First-principles data

compound; space group; case; functional; result
La2Pd3CuAl4; P-4m2; neutral Al-on-Pd antisite (4-fold site), 30-atom cell; SOGGA; electronic density of states near the Fermi level (within about 0.4 eV) 0.683 states/eV per atom
tetragonal EuRhAl4Si2; P4/mmm; -; DFT-PBEsol; "electronic density of states near the Fermi level (within about 0.4 eV) 0.595 states/eV per atom; spin polarisation in the vicinity of the Fermi level 60.44 %; maximum spin magnetic moment on a single atom 6.496 μ_B"